{"compound": "near-interface C_N in the pseudomorphic Al0.25Ga0.75N/GaN(0001) heterostructure", "system": "3.6 Å into the Al0.25Ga0.75N from interface 1, the Ga face, (0001), of GaN against Al0.25Ga0.75N", "method": "TASK", "remark": "one site in one model; the same calculation in HSE06 missed its lab check", "(0/-1) charge transition level above the VBM of GaN [eV]": 0.51}